Simulation summary

Task: estimate the transition-state theory on rev-vdW-DF2//r2SCAN+rVV10 result for bis(ethylbenzene)molybdenum adsorbed on a full inhibitor layer of 3-hexyne (bound by hexyne → C6H9* + ½ H2; 3.3 per nm²) on bare (110) face of molybdenum (supercell area of 1.54 nm²) (remark: not checked against measurements; a structure isn't fully relaxed; with estimated vibrations).
Answer: Arrhenius activation energy for molecular desorption (250 °C) 0.61 eV, common logarithm of k$_{des}$ in s⁻¹ for the molecularly adsorbed species leaving intact at 150 °C 11.1 and common logarithm of k$_{des}$ in s⁻¹ for the molecularly adsorbed species leaving intact at 250 °C 12.6

Q: What does transition-state theory on r2SCAN+rVV10 give for trimethoxy(phenyl)silane adsorbed on amorphous Si$_3$N$_4$ with surface densities of 4.3 NH$_2$ and 4.3 NH per nm² (supercell area of 1.16 nm²) (remark: not checked against measurements; one patch of a glass that a learned potential made; the reference surface relaxed to a lower form; the slab has a lower form)?
A: The Arrhenius activation energy for molecular desorption (250 °C) is 0.88 eV, the log10 of the frequency factor for molecular desorption in s⁻¹ at 250 °C is 18.5, the common logarithm of k$_{des}$ in s⁻¹ for the molecularly adsorbed species leaving intact at 150 °C is 8.0, the common logarithm of k$_{des}$ in s⁻¹ for the molecularly adsorbed species leaving intact at 250 °C is 10.1, the common logarithm of k$_{des}$ in s⁻¹ for the molecularly adsorbed species leaving intact at 350 °C is 11.4 and the common logarithm of k$_{des}$ in s⁻¹ for the molecularly adsorbed species leaving intact at 450 °C is 12.4.

Task: estimate the transition-state theory on rev-vdW-DF2//r2SCAN+rVV10 result for MoCl5 adsorbed on a full inhibitor layer of acetic acid (bound by AcOH → C2H3O2* + ½ H2; 7.6 per nm²), less one molecule per cell, on bare Ru(0001) (1.57 nm² cell) (remark: not checked against measurements; the adsorbed precursor is ionized, so this holds only at about one per cell; with estimated vibrations).
Answer: Arrhenius activation energy for molecular desorption (400 °C) 1.34 eV, common logarithm of k$_{des}$ in s⁻¹ for the molecularly adsorbed species leaving intact at 250 °C 3.9, common logarithm of k$_{des}$ in s⁻¹ for the molecularly adsorbed species leaving intact at 400 °C 6.8 and common logarithm of k$_{des}$ in s⁻¹ for the molecularly adsorbed species leaving intact at 550 °C 8.6

Task: estimate the transition-state theory on HSE06-D3(BJ)//r2SCAN+rVV10 result for HfCl4 adsorbed on a full inhibitor layer of aniline (bound by aniline → C6H6N* + H*; 1.4 per nm²), less one molecule per cell, on dried amorphous SiO$_2$ surface exposing strained Si sites (free OH density 1.4 nm⁻²) (supercell area of 1.45 nm²) (remark: not checked against measurements; one patch of a glass that a learned potential made; the slab has a lower form; with estimated vibrations).
Answer: Arrhenius activation energy for molecular desorption (250 °C) 1.44 eV, common logarithm of k$_{des}$ in s⁻¹ for the molecularly adsorbed species leaving intact at 150 °C 0.3, common logarithm of k$_{des}$ in s⁻¹ for the molecularly adsorbed species leaving intact at 250 °C 3.6 and common logarithm of k$_{des}$ in s⁻¹ for the molecularly adsorbed species leaving intact at 350 °C 5.8

Task: estimate the transition-state theory on rev-vdW-DF2//r2SCAN+rVV10 result for MoCl5 adsorbed on a full inhibitor layer of (dimethylamino)trimethylsilane (bound by SiMe3(NMe2) → SiC5H14N* + ½ H2; 2.0 per nm²) on bare (110) face of tungsten (supercell area of 1.48 nm²) (remark: not checked against measurements; its electronic state is in doubt; the inhibitors move aside, over an unknown barrier; with estimated vibrations).
Answer: Arrhenius activation energy for molecular desorption (400 °C) 5.21 eV, common logarithm of k$_{des}$ in s⁻¹ for the molecularly adsorbed species leaving intact at 250 °C -31.6, common logarithm of k$_{des}$ in s⁻¹ for the molecularly adsorbed species leaving intact at 400 °C -20.4 and common logarithm of k$_{des}$ in s⁻¹ for the molecularly adsorbed species leaving intact at 550 °C -13.3

Task: estimate the transition-state theory on r2SCAN+rVV10 result for bis(ethylbenzene)molybdenum adsorbed on a full inhibitor layer of (dimethylamino)trimethylsilane (bound by SiMe3(NMe2) + H* → SiC3H9* + C2H7N; 2.7 per nm²) on amorphous Al2O3 with 7.2 OH per nm² (1.11 nm² cell) (remark: not checked against measurements; crowded by its periodic images; one patch of a glass that a learned potential made; the slab has a lower form; with estimated vibrations).
Answer: Arrhenius activation energy for molecular desorption (250 °C) 0.72 eV, log10 of the frequency factor for molecular desorption in s⁻¹ at 250 °C 18.4, common logarithm of k$_{des}$ in s⁻¹ for the molecularly adsorbed species leaving intact at 150 °C 9.8, common logarithm of k$_{des}$ in s⁻¹ for the molecularly adsorbed species leaving intact at 250 °C 11.5 and common logarithm of k$_{des}$ in s⁻¹ for the molecularly adsorbed species leaving intact at 350 °C 12.6

Task: estimate the transition-state theory on r2SCAN+rVV10 result for tetrakis(ethylmethylamido)hafnium adsorbed on bare (111) face of copper (supercell area of 1.48 nm²).
Answer: Arrhenius activation energy for molecular desorption (250 °C) 1.84 eV, log10 of the frequency factor for molecular desorption in s⁻¹ at 250 °C 21.7, common logarithm of k$_{des}$ in s⁻¹ for the molecularly adsorbed species leaving intact at 150 °C -0.3, common logarithm of k$_{des}$ in s⁻¹ for the molecularly adsorbed species leaving intact at 250 °C 3.9, common logarithm of k$_{des}$ in s⁻¹ for the molecularly adsorbed species leaving intact at 350 °C 6.7 and common logarithm of k$_{des}$ in s⁻¹ for the molecularly adsorbed species leaving intact at 450 °C 8.8

Q: What does transition-state theory on optB88-vdW//r2SCAN+rVV10 give for C6H6 adsorbed on OH-terminated amorphous HfO$_2$ (6.7 OH nm⁻²) (supercell area of 1.19 nm²) (remark: not checked against measurements; one patch of a glass that a learned potential made)?
A: The Arrhenius activation energy for molecular desorption (250 °C) is 0.67 eV, the common logarithm of k$_{des}$ in s⁻¹ for the molecularly adsorbed species leaving intact at 150 °C is 7.1, the common logarithm of k$_{des}$ in s⁻¹ for the molecularly adsorbed species leaving intact at 250 °C is 8.6, the common logarithm of k$_{des}$ in s⁻¹ for the molecularly adsorbed species leaving intact at 350 °C is 9.7 and the common logarithm of k$_{des}$ in s⁻¹ for the molecularly adsorbed species leaving intact at 450 °C is 10.4.

Task: estimate the transition-state theory on rev-vdW-DF2//r2SCAN+rVV10 result for (1-ethyl-1,4-cyclohexadiene)(ethylbenzene)ruthenium adsorbed on a full inhibitor layer of trimethoxy(propyl)silane (bound by Si(nPr)(OMe)3 → SiC5H13O2* + CH3O*; 1.7 per nm²), less one molecule per cell, on bare TiN(100) surface (supercell area of 1.78 nm²) (remark: not checked against measurements; with estimated vibrations).
Answer: Arrhenius activation energy for molecular desorption (250 °C) 0.83 eV, common logarithm of k$_{des}$ in s⁻¹ for the molecularly adsorbed species leaving intact at 150 °C 9.2, common logarithm of k$_{des}$ in s⁻¹ for the molecularly adsorbed species leaving intact at 250 °C 11.1 and common logarithm of k$_{des}$ in s⁻¹ for the molecularly adsorbed species leaving intact at 350 °C 12.4

Task: estimate the transition-state theory on optB88-vdW//r2SCAN+rVV10 result for tetrakis(dimethylamido)hafnium adsorbed on a full inhibitor layer of acetic acid (bound by AcOH + OH* → C2H3O2* + H2O; 3.4 per nm²) on native oxide of tungsten, modeled as amorphous WO$_3$ with 4.1 OH per nm² (supercell area of 1.46 nm²) (remark: not checked against measurements; may be too low, as electrons probably enter the slab's coarsely sampled conduction band; one patch of a glass that a learned potential made; with estimated vibrations).
Answer: Arrhenius activation energy for molecular desorption (250 °C) 1.56 eV, common logarithm of k$_{des}$ in s⁻¹ for the molecularly adsorbed species leaving intact at 150 °C 4.0, common logarithm of k$_{des}$ in s⁻¹ for the molecularly adsorbed species leaving intact at 250 °C 7.5 and common logarithm of k$_{des}$ in s⁻¹ for the molecularly adsorbed species leaving intact at 350 °C 10.0